non-crystalline InGaZnO4, O vacancy (charge +1; the missing O was bonded to 3 In and 1 Zn; nearest metals Zn at 1.8 Å, In at 2.2 Å, In at 2.4 Å, In at 2.5 Å and Zn at 3.0 Å) by HSE06 (remark: not checked against measurements; a learned potential made the glass) => Eq − ½(E_(q−1) + E_(q+1)) (> 0: charge state q never stable) 1.18 eV